First-principles data

Compound	System	Theory	Remark	Result
substitutional N_O defect at the (010) 180° domain wall of Pca2_1 ZrO2	q = -1, O site (CN 3), defect at frac. coords. (0.25, 0.75, 0.25) of the nonpolar parent, Pbca-type DW with tetragonal mode flipped and polar layers in register, DW area 54 Å²/defect	r2SCAN+rVV10	not checked against measurements; uncorrected for its images' field, which can attract the wall	defect–domain-wall binding energy (positive = attractive) 0.050 eV; abs(E_domain 1 − E_domain 2) of the defect 0.001 eV
Y substituting for Hf paired with an O vacancy at the 180° domain wall on (010) in polar orthorhombic (Pca2₁) Hf0.5Zr0.5O2	cation layers stacked alternately along c, same tetragonal pattern and aligned polar layers across the wall, defect (q = +1) on nonpolar parent sites (0, 0, 0) and (0.25, -0.25, 0.25), O site of coordination number 3, one defect for every 53 Å² of wall	r2SCAN+rVV10	not checked against measurements; the wall slides freely from some places; the wall is held partway through a step, so it depends on the defects' spacing; uncorrected for its images' field, which can attract the wall	defect–domain-wall binding energy (positive = attractive) 0.501 eV
Si substituting for Hf paired with an O vacancy at the 180° domain wall on (010) in polar orthorhombic (Pca2₁) Hf0.5Zr0.5O2	with the tetragonal pattern reversed and the polar layers in register, which is locally Pbca, cations ordered in planes that alternate along c, charge 0, defect at (0, 0, 0) and (0.25, -0.25, 0.25) of the non-polar parent's cell, 3-fold O site, one defect per 53 Å² of wall	LDA on r2SCAN+rVV10 geometries	not checked against measurements; the defect partly reverses its neighbours	defect–domain-wall binding energy (positive = attractive) -0.023 eV; abs(E_domain 1 − E_domain 2) of the defect 0.001 eV
Mn on the Ti site at the 180° ferroelectric domain wall on the (100) plane in tetragonal PbTiO3	a and b fixed to the SrTiO3 lattice, q = 0, defect site (0.5, 0.5, 0.5) in the paraelectric reference cell, 65 Å² of wall per defect	LDA on r2SCAN+rVV10 geometries	not checked against measurements	defect–domain-wall binding energy (positive = attractive) 0.112 eV; abs(E_domain 1 − E_domain 2) of the defect 0.001 eV
B in place of Al paired with Sc in place of Al at the 180° domain wall on (21-30) in wurtzite AlN	an IDB* with a kink every 2½ cells, whose step moves those kinks, charge 0, defect at (0.333, 0.667, 0) and (-0.667, -0.333, 0) of the non-polar parent's cell, one defect per 82 Å² of wall	r2SCAN+rVV10	not checked against measurements	defect–domain-wall binding energy (positive = attractive) 0.261 eV; abs(E_domain 1 − E_domain 2) of the defect 0.000 eV
substitutional N atom occupying the O site at the (11-20) wall between 180° domains in R3c LiNbO3	on the Y wall with the defect in charge state -1 at (0.875, 0.25, 0.625) of the paraelectric parent's rhombohedral cell, one defect every 82 Å² of wall	LDA on r2SCAN+rVV10 geometries	not checked against measurements; uncorrected for its images' field, which can attract the wall	defect–domain-wall binding energy (positive = attractive) 0.075 eV; abs(E_domain 1 − E_domain 2) of the defect 0.003 eV
Gd in place of Hf at the head-to-tail 90° domain wall on (011) in polar orthorhombic (Pca21) HfO2	a twin that exchanges b and c, by the operation (a,c,b), charge -1, defect at (0, 0, 0) of the non-polar parent's cell, one defect per 74 Å² of wall	PBEsol on r2SCAN+rVV10 geometries	not checked against measurements; the periodic cell distorts the wall's potential step; the wall slides freely from some places; uncorrected for its images' field, which can attract the wall	defect–domain-wall binding energy (positive = attractive) 0.037 eV
Sr on the Pb site at the 180° ferroelectric domain wall on the (100) plane in tetragonal PbTiO3	a and b fixed to the SrTiO3 lattice, q = 0, defect site (0, 0, 0) in the paraelectric reference cell, 65 Å² of wall per defect	LDA on r2SCAN+rVV10 geometries	not checked against measurements	defect–domain-wall binding energy (positive = attractive) 0.105 eV; abs(E_domain 1 − E_domain 2) of the defect 0.001 eV
Be substituting for Al at the 180° domain wall on (10-10) in wurtzite AlN	IDB* boundary (zigzag), defect carrying charge -1, sheet density of one defect per 185 Å²	r2SCAN+rVV10	not checked against measurements; uncorrected for its images' field, which can attract the wall	defect–domain-wall binding energy (positive = attractive) 0.160 eV; abs(E_domain 1 − E_domain 2) of the defect 0.000 eV
In substituting for Al at the 180° domain wall on (11-20) in wurtzite AlN	one defect of charge 0 per 107 Å² of armchair inversion boundary	HSE06 on r2SCAN+rVV10 geometries	not checked against measurements	defect–domain-wall binding energy (positive = attractive) 0.015 eV; abs(E_domain 1 − E_domain 2) of the defect 0.000 eV
proton sitting on O at the 180° domain wall parallel to (010) in the polar orthorhombic Pca2₁ phase of ZrO2	DW type: tetragonal pattern conserved with no polar-layer offset, charge: +1, defect position in nonpolar parent cell: (0.25, 0.75, 0.25), site: 3-fold O, DW area per defect: 54 Å²	r2SCAN on r2SCAN+rVV10 geometries	not checked against measurements; the proton changes its anion as the wall passes; the wall slides freely from some places; a lower form on the path isn't counted; uncorrected for its images' field, which can attract the wall	defect–domain-wall binding energy (positive = attractive) -0.009 eV
Ti in place of Ga at the 180° domain wall on (10-10) in wurtzite GaN	the zigzag inversion boundary IDB*, charge +1, one defect per 99 Å² of wall	LDA on r2SCAN+rVV10 geometries	not checked against measurements; uncorrected for its images' field, which can attract the wall	defect–domain-wall binding energy (positive = attractive) 0.141 eV; abs(E_domain 1 − E_domain 2) of the defect 0.000 eV